With collision-limit rate theory on r2SCAN-D4//ωB97X-D3(BJ), we obtain for the gas-phase ligand exchange Ni(CH2CHCH2)2 + Al(CH3)3 → Ni(CH2CHCH2)(CH3) + Al(CH2CHCH2)(CH3)2 (remark: not checked against measurements; no saddle was found, and the real rate may be far lower; one step's saddle wasn't found in DFT) a common logarithm of an upper bound on the second-order rate coefficient in cm³ molecule⁻¹ s⁻¹ at 100 °C in the infinite-pressure limit of -28.4, a common logarithm of an upper bound on the second-order rate coefficient in cm³ molecule⁻¹ s⁻¹ at 200 °C in the infinite-pressure limit of -23.9, a common logarithm of an upper bound on the second-order rate coefficient in cm³ molecule⁻¹ s⁻¹ at 300 °C in the infinite-pressure limit of -21.0 and a common logarithm of an upper bound on the second-order rate coefficient in cm³ molecule⁻¹ s⁻¹ at 400 °C in the infinite-pressure limit of -18.9.
With collision-limit rate theory on PBE0-D3(BJ)//ωB97X-D3(BJ), we obtain for the metathesis reaction HfF4 + AlCl3 → HfClF3 + AlCl2F in the gas phase (remark: not checked against measurements; no saddle was found, and the real rate may be far lower; the pair may be trapped as a complex) a common logarithm of an upper bound on the second-order rate coefficient in cm³ molecule⁻¹ s⁻¹ at 100 °C in the infinite-pressure limit of -9.7, a common logarithm of an upper bound on the second-order rate coefficient in cm³ molecule⁻¹ s⁻¹ at 200 °C in the infinite-pressure limit of -9.6, a common logarithm of an upper bound on the second-order rate coefficient in cm³ molecule⁻¹ s⁻¹ at 300 °C in the infinite-pressure limit of -9.6 and a common logarithm of an upper bound on the second-order rate coefficient in cm³ molecule⁻¹ s⁻¹ at 400 °C in the infinite-pressure limit of -9.5.
Calculations on the metathesis reaction HfF4 + Al(CH3)3 → Hf(CH3)F3 + Al(CH3)2F in the gas phase with collision-limit rate theory on PW6B95-D3(BJ)//ωB97X-D3(BJ) (remark: not checked against measurements; no saddle was found, and the real rate may be far lower; the pair may be trapped as a complex) yield a common logarithm of an upper bound on the second-order rate coefficient in cm³ molecule⁻¹ s⁻¹ at 100 °C in the infinite-pressure limit of -9.9, a common logarithm of an upper bound on the second-order rate coefficient in cm³ molecule⁻¹ s⁻¹ at 200 °C in the infinite-pressure limit of -9.7, a common logarithm of an upper bound on the second-order rate coefficient in cm³ molecule⁻¹ s⁻¹ at 300 °C in the infinite-pressure limit of -9.6 and a common logarithm of an upper bound on the second-order rate coefficient in cm³ molecule⁻¹ s⁻¹ at 400 °C in the infinite-pressure limit of -9.5.
Calculations on the gas-phase abstraction pathway from MoO2I2 + SiH3 to MoO2I + SiH3I with collision-limit rate theory on PW6B95-D3(BJ)//ωB97X-D3(BJ) (remark: not checked against measurements; no saddle was found, and the real rate may be far lower) yield a common logarithm of an upper bound on the second-order rate coefficient in cm³ molecule⁻¹ s⁻¹ at 100 °C in the infinite-pressure limit of -9.4, a common logarithm of an upper bound on the second-order rate coefficient in cm³ molecule⁻¹ s⁻¹ at 200 °C in the infinite-pressure limit of -9.3, a common logarithm of an upper bound on the second-order rate coefficient in cm³ molecule⁻¹ s⁻¹ at 300 °C in the infinite-pressure limit of -9.3 and a common logarithm of an upper bound on the second-order rate coefficient in cm³ molecule⁻¹ s⁻¹ at 400 °C in the infinite-pressure limit of -9.3.
Calculations on the gas-phase oxidative addition Ir(C2H4)Cp + HI → IrH(C2H4)CpI with collision theory for hard spheres 5 Å across (remark: not checked against measurements; no saddle was found, and the real rate may be far lower; may be far slower at low pressure) yield a common logarithm of an upper bound on the second-order rate coefficient in cm³ molecule⁻¹ s⁻¹ at 100 °C in the infinite-pressure limit of -9.6, a common logarithm of an upper bound on the second-order rate coefficient in cm³ molecule⁻¹ s⁻¹ at 200 °C in the infinite-pressure limit of -9.6, a common logarithm of an upper bound on the second-order rate coefficient in cm³ molecule⁻¹ s⁻¹ at 300 °C in the infinite-pressure limit of -9.5 and a common logarithm of an upper bound on the second-order rate coefficient in cm³ molecule⁻¹ s⁻¹ at 400 °C in the infinite-pressure limit of -9.5.
Calculations on the gas-phase insertion MoO2Br2 + SiCl2 → MoO2(SiBrCl2)Br with collision theory for hard spheres 5 Å across (remark: not checked against measurements; no saddle was found, and the real rate may be far lower; may be far slower at low pressure) yield a common logarithm of an upper bound on the second-order rate coefficient in cm³ molecule⁻¹ s⁻¹ at 100 °C in the infinite-pressure limit of -9.6, a common logarithm of an upper bound on the second-order rate coefficient in cm³ molecule⁻¹ s⁻¹ at 200 °C in the infinite-pressure limit of -9.5, a common logarithm of an upper bound on the second-order rate coefficient in cm³ molecule⁻¹ s⁻¹ at 300 °C in the infinite-pressure limit of -9.5 and a common logarithm of an upper bound on the second-order rate coefficient in cm³ molecule⁻¹ s⁻¹ at 400 °C in the infinite-pressure limit of -9.5.
Calculations on the metathesis reaction HfCl4 + AlH(CH3)2 → HfHCl3 + Al(CH3)2Cl in the gas phase with collision-limit rate theory on PW6B95-D3(BJ)//ωB97X-D3(BJ) (remark: not checked against measurements; no saddle was found, and the real rate may be far lower) yield a common logarithm of an upper bound on the second-order rate coefficient in cm³ molecule⁻¹ s⁻¹ at 100 °C in the infinite-pressure limit of -12.7, a common logarithm of an upper bound on the second-order rate coefficient in cm³ molecule⁻¹ s⁻¹ at 200 °C in the infinite-pressure limit of -11.8, a common logarithm of an upper bound on the second-order rate coefficient in cm³ molecule⁻¹ s⁻¹ at 300 °C in the infinite-pressure limit of -11.2 and a common logarithm of an upper bound on the second-order rate coefficient in cm³ molecule⁻¹ s⁻¹ at 400 °C in the infinite-pressure limit of -10.8.
Calculations on the metathesis reaction HfI4 + AlH(CH3)2 → HfHI3 + Al(CH3)2I in the gas phase with collision-limit rate theory on ωB97M-V//ωB97X-D3(BJ) (remark: not checked against measurements; no saddle was found, and the real rate may be far lower) yield a common logarithm of an upper bound on the second-order rate coefficient in cm³ molecule⁻¹ s⁻¹ at 100 °C in the infinite-pressure limit of -11.9, a common logarithm of an upper bound on the second-order rate coefficient in cm³ molecule⁻¹ s⁻¹ at 200 °C in the infinite-pressure limit of -11.0, a common logarithm of an upper bound on the second-order rate coefficient in cm³ molecule⁻¹ s⁻¹ at 300 °C in the infinite-pressure limit of -10.5 and a common logarithm of an upper bound on the second-order rate coefficient in cm³ molecule⁻¹ s⁻¹ at 400 °C in the infinite-pressure limit of -10.1.